{"compound": "Ti8Ga4C3N", "space_group": "P-3m1", "method": "DFT (r2SCAN)", "remark": "metallic, and in good metals electrons carry most of the heat", "B/G": 1.29, "longitudinal sound velocity [km/s]": 7.57, "transverse speed of sound [km/s]": 4.67, "Debye sound velocity vD [km/s]": 5.16, "Debye temperature θD [K]": 646, "minimum lattice contribution to the thermal conductivity [W m-1 K-1]": 1.7}
{"compound": "BaHo2PdO5", "space_group": "P4/mbm", "method": "DFT (r2SCAN)", "B/G": 2.09, "longitudinal sound velocity [km/s]": 5.31, "transverse speed of sound [km/s]": 2.87, "Debye sound velocity vD [km/s]": 3.20, "Debye temperature θD [K]": 399, "minimum lattice contribution to the thermal conductivity [W m-1 K-1]": 1.1}
{"compound": "trigonal Sr₃Mn₂ScO₉", "space_group": "P3̄m1", "method": "r²SCAN+U", "remark": "metallic, and in good metals electrons carry most of the heat", "B/G": 1.60, "longitudinal sound velocity [km/s]": 7.64, "transverse speed of sound [km/s]": 4.46, "Debye sound velocity vD [km/s]": 4.95, "Debye temperature θD [K]": 647, "minimum lattice contribution to the thermal conductivity [W m-1 K-1]": 1.8}
{"compound": "YNbIr2Sb2", "space_group": "Pmn21", "method": "DFT (r2SCAN)", "B/G": 2.12, "longitudinal sound velocity [km/s]": 4.71, "transverse speed of sound [km/s]": 2.54, "Debye sound velocity vD [km/s]": 2.83, "Debye temperature θD [K]": 303, "minimum lattice contribution to the thermal conductivity [W m-1 K-1]": 0.70}